Calculated properties

crystal & space group & case & theory & remark & calculated electronic band gap [eV] & experiment \\
\hline
GaAl2As3 & P3m1, #156 & - & GGA-PBEsol & - & 1.1 & - \\
YRuPO & P4/nmm, #129 & biaxially strained by +1% in the (001) plane & HISS & - & 0.0 & - \\
AlW4Mo5 & P4/mmm, #123 & - & HSE & - & 0.0 & - \\
VTi2Si3C6 & P3m1, #156 & -1% [11-20] uniaxial strain & optB88-vdW & - & 0.0 & - \\
Ni2VPO7 & Cm & spins up-up-down & N12 & - & 0.8 & - \\
HgMg2Zn2SeTe4 & Cm, #8 & biaxially strained by +1% in the (010) plane & HSE & - & 1.1 & - \\
Fe4Ni3Mn & Pmmm & - & r²SCAN & - & 0.0 & - \\
Ga2BiSb & P-4m2, #115 & P-4m2-type order, 67% pairs of dissimilar atoms & MS1 & - & 0.0 & - \\
Bi3As5Te6 & Pm, #6 & - & HSE12 & - & 0.0 & - \\
TiAu2 & I4/mmm, #139 & - & AM05 & - & 0.0 & - \\
stannite Cu2HgGeS4 & - & biaxially strained by -1% in the (110) plane & HISS & - & 1.6 & unstrained Cu2HgGeS4 (high-temperature orthorhombic, Pmn21): band gap 1.6 eV \\
Be3CdS4 & P-43m & on the lattice of Be3ZnS4 & r²SCAN & - & 3.5 & - \\
CaTl2Po4 & I4/mmm & - & TASK & - & 0.0 & - \\
AsSe2 & R-3m, #166 & constrained to the SbSe2 lattice & HSE12s & - & 0.0 & - \\
CrPd3As2 & Ibam, #72 & - & HSE & - & 0.0 & - \\
Ga3B2As5 & Imm2, #44 & - & HSE & - & 1.3 & - \\
Lu2AsO2 & I4/mmm & - & r²SCAN & - & 0.0 & - \\
TaBi2 & Pnma & - & r²SCAN & - & 0.0 & - \\
YbHOSe & P2_1/m, #11 & - & HSE12s & 4f levels left out & 3.1 & - \\
NbVRu4Zn2 & P4/mmm & +1% uniaxial strain along [110] & LDA & - & 0.0 & - \\
Ta2WO8 & Cm, #8 & - & HSE & - & 0.0 & - \\
monoclinic AlNbO4 & C2/m, #12 & - & PBE0@PBE & - & 6.3 & - \\
Hf2SnSiO8 & P2/m & - & DD-RSH-CAM & - & 5.3 & - \\
Hf3Co6B3Si2Ge & Fmm2 & - & r²SCAN & - & 0.0 & - \\
CdSn2O2I2 & C2/m, #12 & constrained to the CdSn2O2Br2 lattice & HSE & - & 2.0 & - \\
C18H10I2O2S2 & P2_1/c, #14 & - & r2SCAN+D3(BJ)-ATM & - & 1.3 & - \\
BeSe2 & Pnnm & - & r2SCAN-L & - & 0.6 & - \\
Pb6Cd4Se4TeS5 & Pm, #6 & -4.5% [100] uniaxial strain & HSE & - & 1.0 & - \\
MgZnTe2 & Pmn21 & +2% uniaxial strain along [100] & HSE & - & 2.5 & - \\
BaMn2Pb2 & I4/mmm & on the lattice of BaMn2Sn2 & GGA-PBEsol & - & 0.0 & - \\
C10H10Cl2HgN6O2 & P-1 & at 1.5 GPa & r2SCAN+D3(BJ) & - & 2.4 & - \\
ScNi2Si3 & I4/mmm & +3% uniaxial strain along [100] & HSE & - & 0.0 & - \\